{"formula": "Co2Mg6Ni3Rh", "sg": "Immm, No. 71", "case": "biaxially strained by +2% in the (001) plane", "xc": "vdW-DF-cx", "DOS within ~0.4 eV of E_F [states/eV per atom]": 0.943, "strain energy [meV/atom]": 6.707, "mean in-plane stress (negative in compression) [GPa]": 3.885}
{"formula": "Sb (antimony)", "sg": "P4/mmm, No. 123", "xc": "r2SCAN meta-GGA", "DOS within ~0.4 eV of E_F [states/eV per atom]": 0.465, "maximum zone-centre vibrational frequency of the computational cell [cm^-1]": 92.53}
{"formula": "CrMoNb", "sg": "Imma, No. 74", "xc": "r²SCAN+rVV10", "DOS within ~0.4 eV of E_F [states/eV per atom]": 1.044, "mixing enthalpy with respect to Fd-3m NbCr2 and Fd-3m NbMo2 [meV/atom]": 29.36}
{"formula": "CrRu2Sn", "sg": "R-3m, No. 166", "xc": "DFT (PBEsol)", "DOS within ~0.4 eV of E_F [states/eV per atom]": 0.517, "largest atomic spin magnetic moment [Bohr magnetons]": 2.329}